Calculations on ordered CoGe0.75Si0.25 in R3, #146 with r2SCAN yield a cell volume per atom of 12 Å³ per atom.

Calculations on MgZnSbN3 in Cmc2_1, #36 with r²SCAN+rVV10 yield an E_form of -0.3 eV per atom.

With r2SCAN, we obtain for OsIr in P-3m1 a rigidity modulus of 206 GPa and a Young's modulus of 526 GPa.

Calculations on Rb3ScTeO6 in R-3c with r2SCAN yield a cell volume per atom of 18 Å³ per atom.

Calculations on C in an interstitial position (C_i) in Pd4ZnAs in Pnma, #62 with r2SCAN yield an interstitial carbon binding energy of -2.11 eV, a lattice volume expansion due to a single carbon interstitial of 4.4 Å^3 and a change in total magnetic moment of the cell on adding one C atom of 0.00 Bohr magnetons.

With r2SCAN, we obtain for zinc pyroarsenate in P2_1/c, #14 a rigidity modulus of 40 GPa and a Young's modulus of 107 GPa.

With HSE06, we obtain for K2La2Zr3O10 in P21/c a theoretical energy gap of 5.3 eV.

Calculations on SrLaAlGeO6 in F-43m, #216 with r2SCAN yield a rigidity modulus of 135 GPa and a Young's modulus of 331 GPa.

With r²SCAN+rVV10, we obtain for Al3AsP2 in P31m, #157 a crystallographic density D_x of 2.85 g/cm3 and a cohesive energy of 4.24 eV per atom.

With r²SCANh, we obtain for Hg5Cd11P32 in P1 a theoretical E_g (direct) of 1.10 eV, a theoretical electronic band gap E_g with SOC included of 1.10 eV, a crystallographic density D_x of 4.80 g/cm3 and a decomposition energy (negative if stable) of 14 meV/atom.

With r2SCAN, we obtain for Sr2Nb2SiO7 in Pmc2_1, #26 a theoretical energy gap of 1.3 eV.

Calculations on Hf17Te18 in P4mm with r²SCAN+D3 yield a crystallographic density D_x of 9.92 g/cm3, a decomposition energy (negative if stable) of 16 meV/atom and a density of states at the Fermi level of 0.33 per eV per atom.

With r2SCAN, we obtain for Pb3ZnTi4O12 in R3, #146 a crystallographic density D_x of 7.41 g/cm3, a decomposition energy (negative if stable) of 78 meV/atom and a cohesive energy of 5.63 eV per atom.

With r2SCAN, we obtain for the (101) surface of Cd2OSe in I-42d a surface energy σ of 0.6 J/m².

Calculations on Sr4Au7 in R-3m, #166 with r²SCAN+rVV10 yield a cell volume per atom of 26 Å³ per atom.

Calculations on Li3B13N14 in Pm, #6 with r²SCAN+rVV10 yield a theoretical energy gap of 0.0 eV.

Calculations on SrMo2(PO4)3 in P-1, #2 with r²SCAN+U yield a theoretical energy gap of 1.4 eV.

With r2SCAN, we obtain for Ti2TaMoC4 in P6_3/mmc, #194 a crystallographic density D_x of 8.42 g/cm3, a decomposition energy (negative if stable) of 22 meV/atom, a cohesive energy of 7.42 eV per atom and a density of states at the Fermi level of 0.26 per eV per atom.

With r2SCAN, we obtain for tungsten trioxide in P6, #168 a theoretical energy gap of 2.7 eV. When WO3 (P21/c) is measured, the band gap is 2.8 eV (n-type).

Calculations on the (0 1 0) facet of Ti3Re2AuHg in Cmmm, #65 with r2SCAN yield a work function φ of 4.5 eV.

With PBEsol, we obtain for Ac12Mg8Ir5 in F-43m, #216 an E_form of -0.2 eV per atom.

With r2SCAN, we obtain for AcB3O6 in C2/c an E_form of -3.0 eV per atom.

Calculations on LiHfAl2 in Fm-3m, #225 with PBEsol yield a cell volume per atom of 17 Å³ per atom.

Calculations on the (10-10) surface of BaPt5 in P6/mmm with RPBE yield a DFT (RPBE) adsorption energy for H* of -0.52 eV.

Calculations on Ir3PtSn4 in Pmna, #53 with r2SCAN yield a K_0 of 166 GPa.

Calculations on the (1 0 1) facet of AgCd2BS4 in I-42m, #121 with r2SCAN yield a surface energy σ of 0.5 J/m².

Calculations on NiCu2Be2Ga in I4/mmm, #139 with r2SCAN yield a magnetic moment per atom of 0.0 μB/atom.

Calculations on the (112) surface of K2CeHgF8 in P4/n with r2SCAN yield a surface energy σ of 0.3 J/m².

With HSE06, we obtain for La2HfO5 in C2/c, #15 a theoretical energy gap of 4.9 eV.

Calculations on Nb8Mo2Co2Pt3 in Pm with r2SCAN yield a cell volume per atom of 16 Å³ per atom.

Calculations on Mo3Ga2N2 in P-6m2, #187 with r2SCAN yield an E_form of -0.3 eV per atom.

With RPBE, we obtain for the (0 0 1) facet of Mn4CoGeB2 in I4/mcm, #140 (slab: large) a RPBE-calculated adsorption energy E_ads for COOH of -1.17 eV, a RPBE-calculated adsorption energy E_ads for HCOO of -2.00 eV and an E_ads(COOH) − E_ads(HCOO) (RPBE) of 0.83 eV.